Calculated properties

Ga8SbAs7 (F-43m) by r2SCAN+rVV10 => magnetic moment 0.00 μB/atom
GdSeF (#129) by r2SCAN => magnetic moment 0.00 μB/atom
BaLaMgRuO6 (R3) by r2SCAN => magnetic moment 0.00 μB/atom
Bi3Te2Se2 (C2/m) by r2SCAN+rVV10 => magnetic moment 0.00 μB/atom
InIrMgLi (#216) by r2SCAN => magnetic moment 0.00 μB/atom
NaAlSe2 (I-42d) by r2SCAN+rVV10 => magnetic moment 0.00 μB/atom
InSe$_{3}$ (#1) by r2SCAN+rVV10 => magnetic moment 0.00 μB/atom
Sc$_{4}$CP$_{2}$ (#55) by r2SCAN (remark: the magnetic order is undecided) => magnetic moment 0.17 μB/atom